First-principles data

Calculations on B on C's site in 3C-SiC (F-43m) (charge -1, no free-carrier scattering, 1e20 defects/cm³) with r²SCAN + T-matrix and Boltzmann transport (remark: this method missed its lab check on dopants that give free carriers; the change in the bonds probably reaches beyond the atoms calculated) yield a lattice thermal conductivity at 300 K (with only the defect's mass change) of 504 W/(m K).